Calculated properties

tetragonal ThOSe(001) on hexagonal MoSe2(0001)
functional: r²SCAN+rVV10
work of separation: 0.302 J/m²
shortest distance across: 3.65 Å
interface dipole: 0.0151 eV

orthorhombic Sb2Se3(100) on TiO2(112) (I41/amd)
functional: r²SCAN+rVV10
work of separation: 0.250 J/m²
shortest distance across: 2.78 Å
interface dipole: -0.599 eV

monoclinic SrNb2O6(010) on rhombohedral BaTiO3(11-20)
functional: r²SCAN+rVV10
work of separation: 2.08 J/m²
shortest distance across: 1.90 Å
interface dipole: 0.0814 eV

orthorhombic SrCaSi(101) on hexagonal BaAgP(10-10)
functional: r²SCAN+rVV10
work of separation: 1.08 J/m²
shortest distance across: 2.36 Å
interface dipole: -1.09 eV

Pm-3m KMgF3(100) on I-4 Cu2ZnSnS4(001), fit 2
functional: r²SCAN+rVV10
work of separation: 0.563 J/m²
shortest distance across: 2.02 Å
interface dipole: -0.128 eV

I4/mcm W2B(101) on Fm-3m NaI(100)
functional: r²SCAN+rVV10
remark: this method failed a lab check: work of separation
work of separation: 0.807 J/m²

cubic Nb(100) on orthorhombic GeAsSe(001)
functional: r²SCAN+rVV10
remark: this method failed a lab check: work of separation
work of separation: 3.15 J/m²

hexagonal Ti2AlN(0001) on tetragonal SnO2(100)
functional: r²SCAN+rVV10
remark: this method failed a lab check: work of separation
work of separation: 5.21 J/m²

tetragonal ZrS(001) on rhombohedral KYS2(10-14)
functional: r²SCAN+rVV10
remark: this method failed a lab check: work of separation
work of separation: 0.480 J/m²

hexagonal Na3As(0001) on tetragonal Ba2ZrO4(001)
functional: r²SCAN+rVV10
work of separation: 0.759 J/m²
shortest distance across: 2.18 Å
interface dipole: 0.390 eV

Ca(111) on Al-ended Ti2AlC(0001) (211 MAX structure)
functional: r²SCAN+rVV10
work of separation: 1.60 J/m²
work of adhesion (at most twice the metal's surface energy): 1.12 J/m²
contact angle: 0 degrees
spacing: 2.51 Å

AgMg(110)/Ti2N(111)
functional: r²SCAN+rVV10
work of separation: 2.19 J/m²
work of adhesion (at most twice the metal's surface energy): 2.18 J/m²
contact angle: 0 degrees
spacing: 2.20 Å

hexagonal Er(10-11) on orthorhombic Ba2ZnAs2(010)
functional: r²SCAN+rVV10
remark: this method failed a lab check: work of separation
work of separation: 1.10 J/m²

tetragonal AgIn5Se8(001) on cubic GaAs(100), fit 2
functional: r²SCAN+rVV10
work of separation: 0.778 J/m²
shortest distance across: 2.51 Å
interface dipole: -0.468 eV

rhombohedral KLuS2(10-14) on cubic GaP(110)
functional: r²SCAN+rVV10
work of separation: 0.666 J/m²
shortest distance across: 2.39 Å
interface dipole: -1.47 eV

cubic BeTe(110) on tetragonal Ba2SnO4(001)
functional: r²SCAN+rVV10
work of separation: 0.632 J/m²
shortest distance across: 1.47 Å
interface dipole: 2.86 eV